DFT results

Task: estimate the rev-vdW-DF2 result for Hf(NMe2)4 adsorbed on TiN(111), with a full layer of O in the places of the next N (coverage 0.68 per nm², intact) (remark: an idealized termination; a bond of the surface opens).
Answer: shortest bond from adsorbate N to surface Ti 2.06 Å

Task: estimate the r²SCAN+rVV10 result for aniline adsorbed on bare anatase TiO2(101) (not dissociated, surface concentration 0.86E14 cm-2).
Answer: shortest bond from adsorbate N to surface Ti 2.34 Å, largest change in C-N bond length on adsorption 0.042 Å, largest change in N-H bond length on adsorption 0.012 Å and largest change in C-C bond length on adsorption -0.010 Å

Task: estimate the rev-vdW-DF2 result for W(NtBu)2(NMe2)2 adsorbed on bare C54-TiSi2(001) (coverage 0.64 per nm², intact) (remark: partly dissociated, with a bond stretched by over 18%; the thin slab distorts; the surface is metastable, as it has a lower form; a bond of the surface opens).
Answer: shortest bond from adsorbate N to surface Ti 1.91 Å